Calculated properties

Within HSE06-D3//r²SCAN+rVV10, SiH4 on hydroxylated wurtzite ZnO (10-10) with 3.0 on-top OH, 3.0 bridging OH and 3.0 co-adsorbed H2O molecules per nm² (coverage 0.75 per nm², intact) (remark: not checked against measurements) is found to have an adsorption energy (negative if bound) of -0.34 eV.
BaCuSn2 (Cmcm) (r2SCAN structure, axes c < a < b) was studied in PBEsol + Boltzmann transport with a constant relaxation time (remark: the same calculation in r2SCAN missed its lab check on Hall coefficients for a constant mean free path; so anisotropic that a polycrystal's value can lie far from the mean), where its ordinary weak-field Hall coefficient at 295 K (negative if electron-like) (field along a) equals 7.11 ×10⁻¹⁰ m³/C, its ordinary weak-field Hall coefficient at 295 K (negative if electron-like) (field along b) equals 0.663 ×10⁻¹⁰ m³/C, its ordinary weak-field Hall coefficient at 295 K (negative if electron-like) (field along c) equals -1.70 ×10⁻¹⁰ m³/C and its ordinary weak-field Hall coefficient at 295 K (negative if electron-like) (averaged over directions) equals 2.02 ×10⁻¹⁰ m³/C.
A Zr atom (bonded to 4 N) of intact adsorbed Zr(NMe2)4 on adsorbate-free Mo (110) facet (coverage 0.89 per nm²) was studied in r²SCAN on r²SCAN+rVV10 geometries, where its Bader charge of Zr (ground state) equals 2.10 e, its Bader charge of Zr (with the core hole, counting its charge) equals 1.74 e and its adsorbate's gain of Bader electrons with the core hole (which overstates the charge transfer) equals 1.11.
Within optB88-vdW//rev-vdW-DF2, the elementary step Al(C2H5)(CH3)* + * → Al(C2H5)* + CH3* on Al-terminated Al3Ta(110) (remark: the same calculation in rev-vdW-DF2 missed its lab check; the saddle has no imaginary mode on a rigid slab) is found to have an activation barrier from the adsorbed reactant of 0.36 eV.
Within PBEsol on rescaled r²SCAN geometries, a free-standing 2.99 nm thick (0001) film of Ru (P63/mmc) (14 atomic layers, with 7.9 N atoms/nm² adsorbed in an ordered layer on the top face, 300 K, current along [1-100]) (remark: not checked against measurements) is found to have a ballistic conductance per width of 51.1 G₀/nm, a ballistic conductance per cross-sectional area of 1.33 ×10¹⁵ S/m², a ratio to the bulk's ballistic conductance per area of 0.942, a ratio to the bulk's conductivity (at the same constant relaxation time) of 0.720 and a ratio to the clean film's ballistic conductance (along the same crystal direction) of 0.902.
Within r2SCAN, H at an interstitial site in a-Ga2O3 (180-atom sample no. 7, Fermi level at the conduction band minimum, against ½H2) (remark: a learned potential made the glass; not checked against measurements; includes a lasting rearrangement of the glass) is found to have a formation energy at the most stable site (charge -1, as a hydroxyl beside two trapped electrons) of -0.24 eV.
HfBr4 adsorbed on a β-Si3N4(0001) surface terminated with 6.0 NH2 nm⁻² and 6.0 NH nm⁻² (coverage 0.67 per nm², intact) was studied in HSE06-D3//r²SCAN+rVV10 (remark: not checked against measurements), where its adsorption energy (negative if bound) equals -1.64 eV.
Within LAK, LuIr3B2 (P6/mmm) (remark: not checked against measurements; the lattice has imaginary phonons at 295 K in one or more functionals) is found to have a product ρλ of resistivity and mean free path (constant mean free path, along a) of 24.7 ×10⁻¹⁶ Ω m², a product ρλ of resistivity and mean free path (constant mean free path, along c) of 9.94 ×10⁻¹⁶ Ω m² and a product ρλ of resistivity and mean free path (constant mean free path, averaged over directions) of 16.5 ×10⁻¹⁶ Ω m².